Calculations on NaCeIn2I6 [R3] with r2SCAN+U yield a valence-band hole effective mass within the ab plane of 1.3 m_0 and a hole eff. mass (c direction) of 4.0 m_0.

With r2SCAN, we obtain for BaY2ZnS5 [I4/mcm] a valence-band hole effective mass within the ab plane of 0.84 m_0 and a hole eff. mass (c direction) of 0.76 m_0.

Calculations on NpSe4Br6 [P-1] with r2SCAN+rVV10 yield a hole effective mass at 19° from [110] of 0.93 m_0, a hole eff. mass (19° from ab-plane normal) of 1.7 m_0 and a hole effective mass at 7° from [1−10] of 5.9 m_0.

Calculations on C17H16N2O3 [P-1] with r2SCAN+rVV10 yield a hole eff. mass (18° from ab-plane normal) of 3.7 m_0 and an effective mass of holes at 6° to the b-axis of 11 m_0.

Calculations on Tl2PbNpS4 [P2/m] with r2SCAN+rVV10 yield a m*_h,b of 0.26 m_0, a hole effective mass at 2° from [101] of 0.30 m_0 and a hole effective mass at 6° from [10−1] of 1.9 m_0.

With r2SCAN, we obtain for La2MnTiS6 [P21/c] a hole effective mass at 9 degrees from the crystallographic c direction of 2.1 m_0, a m*_h,b of 3.6 m_0 and a m_h* (9° from a*) of 4.5 m_0.

Calculations on Fr2CrSe2 [Ibam] with r2SCAN+rVV10 yield a hole eff. mass (c direction) of 3.8 m_0 and a hole effective mass along the a axis of 9.7 m_0.

Calculations on CsLaS2 [R-3m] with r2SCAN+rVV10 yield a valence-band hole effective mass within the ab plane of 1.4 m_0 and a hole eff. mass (c direction) of 2.1 m_0.

With r2SCAN+rVV10, we obtain for C19H15ClN2O [P-1] a hole effective mass at 17° from [10−1] of 6.7 m_0 and an effective mass of holes at 12° to the b-axis of 29 m_0.

Calculations on SrHgAs2O7 [P-1] with r2SCAN yield an effective mass of holes at 4° to the a-axis of 1.0 m_0, a hole effective mass at 16° from [011] of 26 m_0 and a hole effective mass at 15° from [01−1] of 40 m_0.

Calculations on ErBi2O4Br [P4/mmm] with r2SCAN yield a valence-band hole effective mass within the ab plane of 1.1 m_0 and a hole eff. mass (c direction) of 0.85 m_0.

Calculations on CaScInCl6 [P-31c] with r2SCAN+rVV10 yield a valence-band hole effective mass within the ab plane of 1.0 m_0 and a hole eff. mass (c direction) of 0.81 m_0.

With r2SCAN+rVV10, we obtain for NH4CuWSe4 [P1] an effective mass of holes at 15° to the a-axis of 0.71 m_0, a hole effective mass at 20° from [01−1] of 2.2 m_0 and a hole effective mass at 14° from [1−1−1] of 8.2 m_0.

With r2SCAN, we obtain for K3PO3Se [P21/m] a m*_h,b of 3.8 m_0 and a hole effective mass at 17 degrees from the crystallographic c direction of 31 m_0.

With r2SCAN+rVV10, we obtain for Rb2K2HgAs2 [R-3m] a valence-band hole effective mass within the ab plane of 2.3 m_0 and a hole eff. mass (c direction) of 3.0 m_0.

With r2SCAN+rVV10, we obtain for C16H16BeN2O3 [P-1] an effective mass of holes at 3° to the b-axis of 4.4 m_0 and a hole effective mass at 20° from [111] of 25 m_0.

Calculations on V3OF11 [P21] with r2SCAN+U+rVV10 yield a hole effective mass along the a axis of 3.2 m_0 and a m*_h,b of 25 m_0.

Calculations on NaHgAs [Fddd] with r2SCAN+rVV10 yield a hole eff. mass (c direction) of 0.49 m_0, a hole effective mass along the a axis of 0.84 m_0 and a m*_h,b of 0.92 m_0.

With r2SCAN+U, we obtain for Rb2TlUCl8 [P2/m] a hole effective mass at 5° from [101] of 0.76 m_0 and a hole effective mass at 9° from [10−1] of 10 m_0.

Calculations on Rb2AsF5 [Cmcm] with r2SCAN yield a hole effective mass along the a axis of 10 m_0, a hole eff. mass (c direction) of 29 m_0 and a m*_h,b of 42 m_0.

Calculations on RbC2AsO6 [C2/c] with r2SCAN yield a hole effective mass along the a axis of 1.7 m_0, a m*_h,b of 4.2 m_0 and a hole effective mass perpendicular to the ab plane of 32 m_0.

With r2SCAN+rVV10, we obtain for Fr3MnH5 [I4/mcm] a valence-band hole effective mass within the ab plane of 0.70 m_0 and a hole eff. mass (c direction) of 0.63 m_0.

Calculations on C13H9FN2O4 [P21] with r2SCAN+rVV10 yield a hole effective mass along the a axis of 13 m_0 and a m*_h,b of 24 m_0.

Calculations on CuScOS [P2221] with r2SCAN yield a hole eff. mass (c direction) of 1.2 m_0, a hole effective mass along the a axis of 1.5 m_0 and a m*_h,b of 5.7 m_0.

With r2SCAN, we obtain for K2OsCdH6 [P-3m1] a valence-band hole effective mass within the ab plane of 27 m_0 and a hole eff. mass (c direction) of 2.3 m_0.

Calculations on C6H6N4S2 [P21/c] with r2SCAN+rVV10 yield a hole effective mass along the a axis of 2.8 m_0, a m*_h,b of 4.7 m_0 and a hole effective mass perpendicular to the ab plane of 4.8 m_0.

Calculations on NaMnBO3 [C2/c] with r2SCAN+U yield a m*_h,b of 5.1 m_0, a hole eff. mass (20° from ab-plane normal) of 8.8 m_0 and an effective mass of holes at 20° to the a-axis of 15 m_0.

With r2SCAN, we obtain for YBi2O4F [P4/mmm] a valence-band hole effective mass within the ab plane of 2.4 m_0 and a hole eff. mass (c direction) of 0.56 m_0.

Calculations on Ba2CuTeO6 [C2/m] with r2SCAN yield a hole effective mass along the a axis of 2.0 m_0, a m*_h,b of 4.9 m_0 and a hole effective mass perpendicular to the ab plane of 31 m_0.

With r2SCAN+U+rVV10, we obtain for Na2SrMnCl6 [R3] a valence-band hole effective mass within the ab plane of 10 m_0 and a hole eff. mass (c direction) of 8.2 m_0.

Calculations on AuRh(SO4)2 [C2/m] with r2SCAN yield a m*_h,b of 1.4 m_0, a hole effective mass at 2 degrees from the crystallographic c direction of 2.3 m_0 and a m_h* (2° from a*) of 47 m_0.

With r2SCAN+rVV10, we obtain for Cs5RbH6 [C2/m] an effective mass of holes at 3° to the a-axis of 0.81 m_0 and a hole mass m_h (⊥ to that direction) of 0.83 m_0.